First-principles data

formula, case, functional, remark, nuclear quadrupole coupling constant C_Q of ⁷¹Ga [MHz], quadrupolar asymmetry parameter ηQ
amorphous InGaZnO4, "Ga atom (bonded to 5 O at 1.85 to 2.19 Å), defect-free, quenched sample 1", r2SCAN, such values missed their lab check; a learned potential made the glass, -8.8, 0.54